Simulation summary

When Na5ScO2F4 (P-3m1, trigonal) is calculated with DFT-r2SCAN, the formation energy is -3.00 eV/atom.

We ran r2SCAN+rVV10 on Au3InSe4 (Ibam, orthorhombic) and found that its formation energy is -0.22 eV/atom.

When RbLi2YF6 (P21, monoclinic) is calculated with DFT-r2SCAN, the formation energy is -3.60 eV/atom.

We ran r2SCANh on MgHgF3 (R-3m, rhombohedral) and found that its formation energy is -2.71 eV/atom.